HSE06 run on caesium silver antimony bromide double perovskite finished: calculated E_g^dir = 2.66 eV
HSE06 run on Eu₃Si₆O₉N₄ (space group P3, No. 143) finished: calculated E_g^dir = 2.44 eV
HSE06 run on ordered MgSe₀.₂S₀.₈ (space group R3̄m, No. 166) finished: calculated E_g^dir = 3.89 eV
HSE06 run on cubic perovskite KPaO₃ finished: calculated E_g^dir = 5.36 eV